Simulation summary

| Compound | Symmetry | Theory | Remark | Result |
|---|---|---|---|---|
| Hg2Zn5Cd3S2Te8 | P1 | r²SCAN | - | harmonic mean of the directional hole effective masses 0.211 m0; mixing energy relative to HgZn4STe4 and HgCd4STe4 in the I-4 structure 3.305 meV/atom |
| InAl2PSb2 | Imm2 | vdW-DF-cx | - | harmonic mean of the directional hole effective masses 0.159 m0 |
| ZnGa2PoTe3 | Cm | r²SCAN | - | harmonic mean of the directional hole effective masses 0.267 m0; mixing energy relative to ZnGa2Po4 and ZnGa2Te4 in the Fmm2 structure 0.404 meV/atom |
| Cu4MoWSe8 | I-4m2 | rev-vdW-DF2 | doubtful | harmonic mean of the directional hole effective masses 0.685 m0 |